Calculated properties

Re(0001) on La-ended La2SiO5(010) (X1 oxyorthosilicate structure) / r2SCAN+rVV10 / film–substrate separation 2.33 Å
Sr5Ge3 on InGaP2(110) / r2SCAN with HSE06 band edges (remark: this method failed its lab check) / E_c − E_F at the interface 0.47 eV / E_F − E_v at the interface 1.27 eV
CoSi2 on In2AsP(001) / r2SCAN with HSE06 band edges (remark: this method failed a lab check: a barrier's change between two contacts on one III–V crystal; this method failed a lab check: a barrier's change between two nitrides or other such compounds on Si or Ge) / E_c − E_F at the interface 0.06 eV / E_F − E_v at the interface 0.69 eV
cubic NiAl(110) grown on tetragonal CuBSe₂(110) / r2SCAN+rVV10 (remark: this method failed a lab check: work of separation) / work of separation W_sep 1.14 J/m²
P63/mmc Os(10-10) on Fm-3m SnTe(100) / r2SCAN+rVV10 (remark: this method failed a lab check: work of separation) / work of separation W_sep 2.60 J/m²
bct In(110) on orthorhombic AlTaO₄(010) / r2SCAN+rVV10 with HSE06 band edges (remark: this method failed a lab check: a barrier's change between two metals on one substrate) / E_c − E_F at the interface 1.17 eV / E_F − E_v at the interface 3.81 eV
NiAl(110) on Al2O3(0001) (corundum structure) / r2SCAN+rVV10 with HSE06 band edges / E_c − E_F at the interface 4.59 eV
tetragonal Zr₃GeO₈(001) grown on cubic NbN(100) / r2SCAN+rVV10 (remark: carriers leaked into the film; this method missed its lab check) / out-of-plane high-frequency dielectric constant of the film 4.56
P41212 Ti5Si4(001) on Cmcm SnSe(010) / r2SCAN+rVV10 (remark: this method failed a lab check: work of separation) / work of separation W_sep 1.48 J/m²
SiO₂(001) [I4̄2d] grown on cubic NaCl(100) / r2SCAN+rVV10 / work of separation W_sep 0.44 J/m² / minimum interfacial distance 2.08 Å / interface dipole potential step ΔV 1.67 eV
Er/ZnSe(001) stack / DFT-r2SCAN / interfacial energy -2.96 J/m²
GaN–Zn₀.₇Al₀.₃O₁.₁₅ interface / r2SCAN with hybrid band edges (remark: a learned potential made the glass; this method failed a lab check: barrier for electrons) / conduction-band offset ΔE_c (Zn₀.₇Al₀.₃O₁.₁₅ relative to GaN) 0.379 eV
trigonal Mg(OH)₂(0001) grown on rutile-type IrO₂(101) / r2SCAN+rVV10 (remark: this method missed its lab check) / bulk static dielectric constant of the film material along the film normal 4.10 / bulk ε_∞ of the film material along the surface normal 2.56
β-(AlₓIn₁₋ₓ)₂O₃ (x = 0.75)/β-AlInₓGa₁₋ₓO₃ (x = 0.25) interface, coherently strained to (2̄01)-oriented β-AlIn₀.₂₅Ga₀.₇₅O₃ / a dielectric-dependent hybrid+SOC / conduction-band offset (β-AlIn₀.₂₅Ga₀.₇₅O₃ minus β-Al₁.₅In₀.₅O₃) -0.369 eV / theoretical bandgap of β-Al₁.₅In₀.₅O₃ 6.115 eV / theoretical bandgap of β-AlIn₀.₂₅Ga₀.₇₅O₃ 5.769 eV
face-centered cubic Ag(111) on monoclinic La₂SiO₅(100) / r2SCAN+rVV10 with HSE06 band edges (remark: this method failed a lab check: a barrier's change between two metals on one substrate) / E_c − E_F at the interface 2.91 eV / E_F − E_v at the interface 3.33 eV
P4/mbm Ta3B2(100) on R-3m BaNiF6(11-20) / r2SCAN+rVV10 with HSE06 band edges (remark: this method failed a lab check: a barrier's change between two metals on one substrate) / E_c − E_F at the interface 0.55 eV / E_F − E_v at the interface 3.43 eV